Computed values

With r2SCAN, we obtain for BeZnS2 in No. 31 a calculated band gap of 3.30 eV.